F6HfMn (Fm-3m) by PBEsol+DMFT -> max. long-lived d moment (PM state) 4.914 μ_B, maximum instantaneous local moment of a d shell 4.923 μ_B
Sr2PtNiO6 (R-3), (11-20) surface, 5.6 Å film by PBEsol+DMFT -> max. long-lived d moment (PM state) 0.055 μ_B, maximum instantaneous local moment of a d shell 1.254 μ_B
Co3Fe2 (P-6m2) by PBEsol+DMFT -> max. long-lived d moment (PM state) 0.624 μ_B, maximum instantaneous local moment of a d shell 1.901 μ_B
Rb2CrCl4 (I4/mmm) by PBEsol+DMFT -> max. long-lived d moment (PM state) 3.924 μ_B, maximum instantaneous local moment of a d shell 3.977 μ_B
Fe5Al2Si (Fmmm), neutral Si-on-Al antisite, 32-atom cell by PBEsol+DMFT -> max. long-lived d moment (PM state) 2.126 μ_B, maximum instantaneous local moment of a d shell 2.471 μ_B
Bi4GeTe7 (P-3m1), Nb_Bi (site 2 of 2), 1 out of 12 by PBEsol+DMFT -> max. long-lived d moment (PM state) 1.912 μ_B, maximum instantaneous local moment of a d shell 2.406 μ_B
Ni4Pt(110) surface (I4/m), t_film = 8.0 Å by PBEsol+DMFT -> max. long-lived d moment (PM state) 0.776 μ_B, maximum instantaneous local moment of a d shell 1.055 μ_B, QP mass enhancement 2.611
Fe2PdPtTe8 (C2/m) by PBEsol+DMFT -> max. long-lived d moment (PM state) 0.752 μ_B, maximum instantaneous local moment of a d shell 1.758 μ_B, QP mass enhancement 1.570
Fe6Ga (C2/m) by PBEsol+DMFT -> max. long-lived d moment (PM state) 2.202 μ_B, maximum instantaneous local moment of a d shell 2.551 μ_B
CrRh2Sb (I4/mmm), Mo_Cr, 1 out of 8 by PBEsol+DMFT -> max. long-lived d moment (PM state) 3.900 μ_B, maximum instantaneous local moment of a d shell 4.059 μ_B
Ba2O9V3 (P21) by PBEsol+DMFT -> max. long-lived d moment (PM state) 0.991 μ_B, maximum instantaneous local moment of a d shell 1.576 μ_B
FeGe2Y (R-3m) by PBEsol+DMFT (remark: not the ground state) -> max. long-lived d moment (PM state) 0.647 μ_B, maximum instantaneous local moment of a d shell 1.844 μ_B, QP mass enhancement 1.618
MoRuIrO6 (P3m1), neutral Ru vacancy, 36-atom cell by PBEsol+DMFT -> max. long-lived d moment (PM state) 1.805 μ_B, maximum instantaneous local moment of a d shell 2.163 μ_B
Co4PtNi8 (C2/m), (001) surface, 10.2 Å film by PBEsol+DMFT -> max. long-lived d moment (PM state) 1.807 μ_B, maximum instantaneous local moment of a d shell 1.945 μ_B
Ba2MoO4 (I4/mmm) by PBEsol+DMFT -> max. long-lived d moment (PM state) 1.013 μ_B, maximum instantaneous local moment of a d shell 1.911 μ_B
In2CuMnS4 (I-42m), Al substituting for Mn, 1 in 4 by PBEsol+DMFT -> max. long-lived d moment (PM state) 3.931 μ_B, maximum instantaneous local moment of a d shell 4.005 μ_B
Ga2RuSc6(10-10) surface (P-62m), t_film = 6.6 Å by PBEsol+DMFT -> max. long-lived d moment (PM state) 0.038 μ_B, maximum instantaneous local moment of a d shell 1.460 μ_B, QP mass enhancement 1.005
Mn7O12Y (Im-3), Vac_Mn[0] (4-fold site), cell size N_atoms = 40 by PBEsol+DMFT (remark: not the ground state) -> max. long-lived d moment (PM state) 3.999 μ_B, maximum instantaneous local moment of a d shell 4.076 μ_B
BaPdP (P-6m2) by PBEsol+DMFT -> max. long-lived d moment (PM state) 0.024 μ_B, maximum instantaneous local moment of a d shell 0.667 μ_B, QP mass enhancement 1.018
ScZrRuIn (P4mm), (110) surface, 4.5 Å film by PBEsol+DMFT -> max. long-lived d moment (PM state) 0.050 μ_B, maximum instantaneous local moment of a d shell 1.502 μ_B, QP mass enhancement 1.022
Rh4Sn3Sr2Zn (P-4m2), Al_Sn (5-fold site), 16.7% Al-doped by PBEsol+DMFT -> max. long-lived d moment (PM state) 0.042 μ_B, maximum instantaneous local moment of a d shell 1.115 μ_B
CoNiW2 (C2/m) by PBEsol+DMFT -> max. long-lived d moment (PM state) 0.419 μ_B, maximum instantaneous local moment of a d shell 1.519 μ_B, QP mass enhancement 1.454
Co3FeSn4 (Im-3m) by PBEsol+DMFT -> max. long-lived d moment (PM state) 1.200 μ_B, maximum instantaneous local moment of a d shell 1.931 μ_B
Mn2PdPt(110) surface (Pmmm), t_film = 6.6 Å by PBEsol+DMFT (remark: not the ground state) -> max. long-lived d moment (PM state) 4.094 μ_B, maximum instantaneous local moment of a d shell 4.166 μ_B
NiPd6Ti (P4/mmm), Vac_Ni[0], cell size N_atoms = 32 by PBEsol+DMFT -> max. long-lived d moment (PM state) 0.649 μ_B, maximum instantaneous local moment of a d shell 1.575 μ_B
IrOTi3 (Cmcm) by PBEsol+DMFT -> max. long-lived d moment (PM state) 0.133 μ_B, maximum instantaneous local moment of a d shell 1.594 μ_B
CrNi5(10-10) surface (P-62m), t_film = 3.7 Å by PBEsol+DMFT -> max. long-lived d moment (PM state) 3.711 μ_B, maximum instantaneous local moment of a d shell 3.908 μ_B
ClFeO4W (P4/nmm), freestanding sheet, 1L nanosheet by PBEsol+DMFT (remark: not the ground state) -> max. long-lived d moment (PM state) 4.672 μ_B, maximum instantaneous local moment of a d shell 4.704 μ_B
Co2Fe2Mn (P3m1) by PBEsol+DMFT -> max. long-lived d moment (PM state) 2.681 μ_B, maximum instantaneous local moment of a d shell 3.153 μ_B
Ni2CuIn2 (P-3m1) by PBEsol+DMFT -> max. long-lived d moment (PM state) 0.069 μ_B, maximum instantaneous local moment of a d shell 0.959 μ_B, QP mass enhancement 1.254
TiNb2N3 (P-6m2) by PBEsol+DMFT -> max. long-lived d moment (PM state) 0.200 μ_B, maximum instantaneous local moment of a d shell 1.570 μ_B
CuNb5O6 (P4/mmm), dopants on mutually distant sites by PBEsol+DMFT -> max. long-lived d moment (PM state) 0.092 μ_B, maximum instantaneous local moment of a d shell 1.571 μ_B